gaseous WF5(NiPr2), name: (diisopropylamido)pentafluorotungsten; ωB97M-V//ωB97X-D3(BJ) (remark: the ion is at best metastable); energy change on structural relaxation of the cation after vertical ionization -0.87 eV